Computed values

orthorhombic intermetallic NiAl2 in Pnma was studied in r2SCAN meta-GGA, where its E_f equals -0.47 eV/atom.